{"formula": "Ca1 In2 Se4", "sg": "I422", "xc": "r²SCAN+rVV10 shifted to the HSE06 gap", "refractive index for 589 nm light polarised normal to the c axis": 2.78, "RI at 589 nm (along c)": 3.11}
{"formula": "KPrF4", "sg": "Pnma", "xc": "r²SCAN shifted to the HSE06 gap", "refractive index at 589 nm for light polarized along a": 1.52, "n (E ∥ b, λ = 589 nm)": 1.53, "RI at 589 nm (along c)": 1.53}